DFT results

YLuO<sub>3</sub> (C2/m, #12)
functional: DFT-PBEsol
static dielectric constant: 21.4